Simulation summary

crystal; symmetry; case; method; result
LuCaO3; P2/m; -; a learned potential, on a structure that the potential relaxed and DFT didn't; "volume by a learned potential, on a structure that it relaxed and DFT didn't 16.19 Å³ per atom; formation energy by a learned potential, on a structure that it relaxed and DFT didn't -3.167 eV per atom; energy above rivals by a learned potential, on a structure that it relaxed and DFT didn't 172 meV per atom"
GaTi4N2; Cmcm; -; isotropic Eliashberg theory in r2SCAN; superconducting temperature by isotropic Eliashberg theory 0.0 K
ordered Ga0.2Al0.8P; R3m; temperature: 300, grain: 20; r2SCAN+rVV10; lattice thermal conductivity along c at 300 K by the Boltzmann equation in r2SCAN 30.54 W/(m K)
AlOs4Si3; P4/mmm; -; GGA-PBEsol; volume 13 Å³/atom
PtFeKO4; P-1; -; r2SCAN+U; energy of formation -1.4 eV/atom
(001) MnCe3C3 surface; Cmcm; -; r²SCAN; surface energy 1.1 J/m2
Hf(CN2)2; P21/c; -; DD-r2SCANH with spin-orbit coupling; calculated band gap 3.4 eV
Te3S; P3121; temperature: 300; derived from AMSET without the carriers' screening of phonons (r2SCAN's bands fitted to HSE06's, with spin-orbit coupling), and from the phonons' Boltzmann equation (r2SCAN+rVV10); peak figure of merit with electrons at 300 K for the calculated lattice 0.35